Calculated properties

Compound & Symmetry & Theory & Remark & Result \\
\hline
monoclinic Mn$_{2}$PI & Cm & PBE & doubtful & hole effective mass m$_{h}$* harmonically averaged over directions 0.519 m0 \\
Cd2ZnTe3 & I-4m2 & PBE & - & volume 33.6 Å³/atom \\
hexagonal CaPb$_{2}$ & P6$_{3}$/mmc & revPBE & - & volume 34.1 Å³/atom \\
rhombohedral TiRuO$_{3}$ & R3c & PBE & - & calculated E$_{gap}$ 0.41 eV \\